First-principles data

a-SiO2 (4.1 OH/nm²), reaction O-H* + RuCpEt(CO)2 → O-Ru(C5H5)(CO)2* + C2H6 (RuCpEt(CO)2 = dicarbonyl(cyclopentadienyl)(ethyl)ruthenium) at a full inhibitor layer of bis(dimethylamino)dimethylsilane (bound by SiMe2(NMe2)2 + H* → SiC4H12N* + C2H7N; 2.1 per nm²), less one molecule per cell,, 1.45 nm² of surface per supercell | optB88-vdW//r2SCAN+rVV10 (remark: not checked against measurements; one patch of a glass that a learned potential made; the reference layer relaxed to a lower form; the slab has a lower form) | transition-state energy relative to the separated reactants 0.85 eV | ΔE‡ (from the adsorbed state) 1.87 eV | ΔE‡ shift of the TS level by the inhibitor (inhibited − uninhibited, best site on each) 1.01 eV | ΔE_rxn (separated reactants → adsorbed products) -0.93 eV | reaction energy to the fully separated products, referenced to the separated reactants -0.55 eV
bare TiN(100), reaction Ru(EtCp)(NC4H4) → C11H12NRu* + H* (by C-H scission, on the surface's metal atoms; Ru(EtCp)(NC4H4) = (ethylcyclopentadienyl)(pyrrolyl)ruthenium) at a full inhibitor layer of acetic acid (bound by AcOH → C2H3O2* + ½ H2; 5.6 per nm²), less one molecule per cell,, 1.78 nm² cell | rev-vdW-DF2//r2SCAN+rVV10 (remark: not checked against measurements; from a constrained structure, not a true saddle) | transition-state energy relative to the separated reactants 0.56 eV | ΔE‡ shift of the TS level by the inhibitor (inhibited − uninhibited, best site on each) 0.84 eV
bare Cu(111) surface, reaction [C4H9S]* + RuCpEt(CO)2 → Et* + [C4H9S]Ru(C5H5)(CO)2 (RuCpEt(CO)2 = dicarbonyl(cyclopentadienyl)(ethyl)ruthenium) at a full inhibitor layer of butanethiol (bound by BuSH → C4H9S* + ½ H2; 6.1 per nm²), 1.48 nm² of surface per supercell | rev-vdW-DF2//r2SCAN+rVV10 (remark: not checked against measurements; a surface atom is drawn up, over an unknown barrier; an inhibitor lifts off the surface, over an unknown barrier; from a constrained structure, not a true saddle) | transition-state energy relative to the separated reactants 4.63 eV | ΔE‡ (from the adsorbed state) 4.98 eV
amorphous MoO3, OH coverage 4.1 nm⁻² (native MoOx model), reaction Hf(NMe2)4 → Hf(NMe2)3* + NMe2* (Hf(NMe2)4 = tetrakis(dimethylamido)hafnium) at a full inhibitor layer of 3-hexyne (bound by hexyne + H* → C6H11*; 2.7 per nm²), less one molecule per cell,, 1.46 nm² of surface per supercell | optB88-vdW//r2SCAN+rVV10 (remark: not checked against measurements; a surface atom is drawn up, over an unknown barrier; from a constrained structure, not a true saddle; one patch of a glass that a learned potential made) | transition-state energy relative to the separated reactants -1.28 eV | ΔE‡ shift of the TS level by the inhibitor (inhibited − uninhibited, best site on each) 0.09 eV
clean (001) surface of C54-TiSi2, reaction Ru(EtCp)(dmpd) → Ru(EtCp)* + dmpd* (Ru(EtCp)(dmpd) = (2,4-dimethylpentadienyl)(ethylcyclopentadienyl)ruthenium), 1.57 nm² of surface per supercell | optB88-vdW//r2SCAN+rVV10 (remark: r2SCAN+rVV10 missed its lab check on barriers; a higher saddle may lie on the way; the saddle may be that of another motion; the slab has a lower form) | transition-state energy relative to the separated reactants -2.22 eV
a-Al2O3 (7.2 OH/nm²), reaction O-H* + MoO2(acac)2 → O-MoO2(acac)* + Hacac (MoO2(acac)2 = bis(acetylacetonato)dioxomolybdenum) at a full inhibitor layer of acetic acid (bound by AcOH + OH* → C2H3O2* + H2O; 5.4 per nm²), less one molecule per cell,, 1.11 nm² of surface per supercell | r2SCAN+rVV10 (remark: not checked against measurements; one patch of a glass that a learned potential made; the inhibitors move aside, over an unknown barrier; the reference layer relaxed to a lower form; the slab has a lower form) | transition-state energy relative to the separated reactants 1.31 eV | ΔE‡ (from the adsorbed state) 2.51 eV | ΔE_rxn (separated reactants → adsorbed products) 1.11 eV | reaction energy to the fully separated products, referenced to the separated reactants -0.07 eV
bare W(110) surface, reaction Mo(NtBu)2(NMe2)2 → Mo(NtBu)(NMe2)2* + NtBu* (Mo(NtBu)2(NMe2)2 = bis(tert-butylimido)bis(dimethylamido)molybdenum) at a full inhibitor layer of aniline (bound by aniline → C6H6N* + ½ H2; 2.7 per nm²), less one molecule per cell,, 1.48 nm² of surface per supercell | r2SCAN+rVV10 (remark: not checked against measurements; from a constrained structure, not a true saddle) | transition-state energy relative to the separated reactants 1.15 eV | ΔE‡ (from the adsorbed state) 2.40 eV | ΔE‡ shift of the TS level by the inhibitor (inhibited − uninhibited, best site on each) 6.33 eV
Ru(0001), with a full layer of H in fcc hollows, reaction MoOCl4 → MoOCl3* + Cl*, 1.01 nm² cell | rev-vdW-DF2//r2SCAN+rVV10 (remark: r2SCAN+rVV10 missed its lab check on barriers; the saddle may be that of another motion) | transition-state energy relative to the separated reactants -0.05 eV
bare Pt(111) surface, reaction Hf(NMe2)4 → Hf(NMe2)3* + NMe2* (Hf(NMe2)4 = tetrakis(dimethylamido)hafnium) at a full inhibitor layer of butylphosphonic acid (bound by BuPO3H2 → PC4H10O3* + ½ H2; 4.8 per nm²), less one molecule per cell,, 1.67 nm² of surface per supercell | r2SCAN+rVV10 (remark: not checked against measurements; a surface atom is drawn up, over an unknown barrier; from a constrained structure, not a true saddle; the reference layer relaxed to a lower form) | transition-state energy relative to the separated reactants 2.72 eV | ΔE‡ (from the adsorbed state) 4.07 eV | ΔE‡ shift of the TS level by the inhibitor (inhibited − uninhibited, best site on each) 6.11 eV
(2×1)-reconstructed Si0.5Ge0.5(100) with each dimer atom capped by one Cl, reaction PH2(tBu) → PH(tBu)* + H* (PH2(tBu) = (tert-butyl)phosphine), 1.22 nm² of surface per supercell | rev-vdW-DF2//r2SCAN+rVV10 (remark: r2SCAN+rVV10 missed its lab check on barriers; one random arrangement of the alloy) | transition-state energy relative to the separated reactants 0.74 eV
a-HfO2 (6.7 OH/nm²), reaction O-H* + HfCp(NMe2)3 → O-Hf(C5H5)(NMe2)2* + HNMe2 (HfCp(NMe2)3 = (cyclopentadienyl)tris(dimethylamido)hafnium) at a full inhibitor layer of benzotriazole (bound by benzotriazole + OH* → C6H4N3* + H2O; 4.2 per nm²), 1.19 nm² of surface per supercell | HSE06-D3(BJ)//r2SCAN+rVV10 (remark: not checked against measurements; a surface atom is drawn up, over an unknown barrier; from a constrained structure, not a true saddle; one patch of a glass that a learned potential made) | transition-state energy relative to the separated reactants 3.79 eV | ΔE‡ (from the adsorbed state) 4.75 eV | ΔE‡ shift of the TS level by the inhibitor (inhibited − uninhibited, best site on each) 5.54 eV
bare CoSi2(111), ending in a Si-Co-Si trilayer, reaction [C6H6N]* + MoCl5 → Cl* + [C6H6N]MoCl4 at a full inhibitor layer of aniline (bound by aniline → C6H6N* + H*; 3.6 per nm²), less one molecule per cell,, 1.10 nm² cell | r2SCAN+rVV10 (remark: not checked against measurements; from a constrained structure, not a true saddle) | transition-state energy relative to the separated reactants -2.31 eV | ΔE‡ (from the adsorbed state) 0.22 eV
AlN(0001) with 0.75 ML NH2 and 0.25 ML NH3 on the surface Al atoms, after the reaction N-H* + MoO2Br2 → N-MoO2Br* + HBr, reaction MoO2Br* + H2 → MoHOBr(OH)*, 1.00 nm² of surface per supercell | r2SCAN+rVV10 (remark: not checked against measurements; the polar slab has an unscreened field; the precursor's own reaction is doubtful; the reference surface relaxed to a lower form) | transition-state energy relative to the separated reactants 1.44 eV | ΔE_rxn (separated reactants → adsorbed products) 0.74 eV
Si(110):H with one Si–H bond per top-layer atom, reaction Si-H* + MoOCl4 → Si-(MoOCl4·H)*, 1.25 nm² of surface per supercell | HSE06-D3(BJ)//r2SCAN+rVV10 (remark: r2SCAN+rVV10 missed its lab check on barriers; its electronic state is in doubt; the path was followed in a higher electronic state) | transition-state energy relative to the separated reactants 0.31 eV
OH-terminated hexagonal La2O3(0001) at a coverage of 10.0 OH nm⁻², reaction [C6H5N]H* + Hf(NMe2)4 → [C6H5N]Hf(NMe2)3* + HNMe2 (Hf(NMe2)4 = tetrakis(dimethylamido)hafnium) at a full inhibitor layer of aniline (bound by aniline + OH* → C6H6N* + H2O; 3.3 per nm²), less one molecule per cell,, 1.20 nm² of surface per supercell | optB88-vdW//r2SCAN+rVV10 (remark: not checked against measurements; the slab has a lower form; the surface has many forms, and lower ones may exist) | transition-state energy relative to the separated reactants 0.12 eV | ΔE‡ (from the adsorbed state) 1.28 eV | ΔE_rxn (separated reactants → adsorbed products) -0.30 eV | reaction energy to the fully separated products, referenced to the separated reactants -0.23 eV
disordered RuO2 layer on Ru(0001), with 3.8 OH per nm² (a model of ruthenium's native oxide), reaction [C5H5N]* + Ru(tmm)(CO)3 → [C5H5N]Ru(tmm)(CO)2* + CO (Ru(tmm)(CO)3 = tricarbonyl(trimethylenemethane)ruthenium) at a full inhibitor layer of pyridine (bound by pyridine → pyridine*; 1.9 per nm²), less one molecule per cell,, 1.57 nm² of surface per supercell | optB88-vdW//r2SCAN+rVV10 (remark: not checked against measurements; from a constrained structure, not a true saddle; its electronic state is in doubt; one patch of a glass that a learned potential made; other bonds change too) | transition-state energy relative to the separated reactants 1.50 eV
hydroxylated wurtzite ZnO(0001) (5.6 bridging OH/nm²), reaction O-H* + HfCp(NMe2)3 → O-Hf(C5H5)(NMe2)2* + HNMe2 (HfCp(NMe2)3 = (cyclopentadienyl)tris(dimethylamido)hafnium), 1.08 nm² of surface per supercell | optB88-vdW//r2SCAN+rVV10 (remark: r2SCAN+rVV10 missed its lab check on barriers; a lower path may exist; other bonds change too; the polar slab has an unscreened field) | transition-state energy relative to the separated reactants -2.09 eV
bare cubic TaN(100), distorted, reaction MoCl5 → MoCl4* + Cl* at a full inhibitor layer of pyridine (bound by pyridine → C5H4N* + ½ H2; 5.2 per nm²), 1.54 nm² cell | optB88-vdW//r2SCAN+rVV10 (remark: not checked against measurements; from a constrained structure, not a true saddle; its electronic state is in doubt; the ideal slab's distortion is peculiar to this cell; the reference layer relaxed to a lower form) | transition-state energy relative to the separated reactants -1.15 eV | ΔE‡ shift of the TS level by the inhibitor (inhibited − uninhibited, best site on each) 5.59 eV
Cu2O(100) with 5.6×10¹⁴ cm⁻² bridging OH (copper native oxide model), reaction Ru(EtCp)2 → C14H17Ru* + H* (by C-H scission, and then H2O leaves to the gas; Ru(EtCp)2 = bis(ethylcyclopentadienyl)ruthenium) at a full inhibitor layer of 3-hexyne (bound by hexyne + H* → C6H11*; 2.8 per nm²), 1.43 nm² of surface per supercell | r2SCAN+rVV10 (remark: not checked against measurements; from a constrained structure, not a true saddle; the highest top is that of the by-product's leaving) | transition-state energy relative to the separated reactants 1.79 eV | ΔE‡ (from the adsorbed state) 2.57 eV | energy of an earlier top, at which the bonds change (relative to the separated reactants) 1.47 eV
bare Mo(110) surface, reaction [C4H9S]* + MoO2(acac)2 → acac* + [C4H9S]MoO2(acac) (MoO2(acac)2 = bis(acetylacetonato)dioxomolybdenum) at a full inhibitor layer of butanethiol (bound by BuSH → C4H9S* + ½ H2; 5.9 per nm²), less one molecule per cell,, 1.54 nm² of surface per supercell | r2SCAN+rVV10 (remark: not checked against measurements; from a constrained structure, not a true saddle; the top may be a constrained point on the way into the layer) | transition-state energy relative to the separated reactants 2.09 eV